First-principles data

monoclinic ZrO2 (P21/c), C on O's site next to Hf on Zr's site, charge +4, at a 3-fold site of O, C1 symmetry, local vibrational mode: the highest of 3 by r²SCAN (remark: its lab check passed, but had no case like this; the structure may be metastable in r2SCAN) -> change in harmonic wavenumber when the defect's carbon-12 atom is replaced by carbon-13 -30.6 cm^-1, harmonic isotopic shift on replacing ¹⁶O with ¹⁸O at a site 1.30 Å from the defect's C -20.3 cm^-1
molybdenite (MoS2) (P63/mmc, #194), N dopant on a S site neighboring a C dopant on a S site, 2H polytype, at the measured lattice, charge -1, C3v symmetry, local vibrational mode: the 3rd highest of 4, 2-fold degenerate by r²SCAN -> isotopic shift in harmonic frequency on replacing the defect's ¹⁴N with ¹⁵N -19.8 cm^-1
2H-S2W, C dopant on a S site neighboring a C dopant on a S site, 2H polytype, at the measured lattice, charge -1, D3h symmetry, local vibrational mode: the highest of 5, shared by the defect's C and C, 2-fold degenerate by r²SCAN -> Δω_harm (¹²C→¹³C at both defect C atoms) -26.9 cm^-1
β-Ga2O3 (C2/m), N on O's site next to Zn on Ga's site, charge +3, at a 4-fold site of Ga and a 3-fold site of O, C1 but nearly Cs symmetry, local vibrational mode: the 2nd highest of 2, an asymmetric O-N-O stretch by r²SCAN (remark: its lab check passed, but had no case like this; may lie within the host's longitudinal optical band) -> isotopic shift in harmonic frequency on replacing the defect's ¹⁴N with ¹⁵N -12.7 cm^-1
rock-salt MgO, Mg vacancy neighboring a B dopant on a Mg site, charge -1, Cs symmetry, local vibrational mode: the 3rd highest of 4, mainly a stretch of O-B by r²SCAN (remark: its lab check passed, but had no case like this) -> isotopic shift Δν in the harmonic approximation (¹⁰B relative to ¹¹B at the B atom of the defect) 4.5 cm^-1
α-quartz SiO2 (P3221), Al on Si's site next to Hf on Si's site, charge 0, C1 symmetry, local vibrational mode: the only one, mostly of atoms other than the defect's Al, in a phonon gap by r²SCAN (remark: its lab check passed, but had no case like this) -> harmonic isotopic shift on replacing ¹⁶O with ¹⁸O at a site 1.75 Å from the defect's Al -36.5 cm^-1
o-HfO2 (Pca21, #29), Si dopant on a Hf site neighboring a C dopant on an O site, charge +1, at a 4-fold site of O, C1 symmetry, local vibrational mode: the highest of 4, an asymmetric O-C-Si stretch by r²SCAN (remark: its lab check passed, but had no case like this) -> change in harmonic wavenumber when the defect's carbon-12 atom is replaced by carbon-13 -24.0 cm^-1, harmonic vibrational frequency shift on substituting ³⁰Si for the defect's ²⁸Si -3.4 cm^-1, harmonic isotopic shift on replacing ¹⁶O with ¹⁸O at a site 1.44 Å from the defect's C -10.9 cm^-1
HfSiO4 (I41/amd), N on O's site next to a vacancy of O, charge +3, C1 symmetry, local vibrational mode: the highest of 2, an asymmetric O-N-Si stretch, in a phonon gap by r²SCAN (remark: its lab check passed, but had no case like this) -> isotopic shift in harmonic frequency on replacing the defect's ¹⁴N with ¹⁵N -6.2 cm^-1, harmonic isotopic shift on replacing ¹⁶O with ¹⁸O at a site 1.57 Å from the defect's N -28.5 cm^-1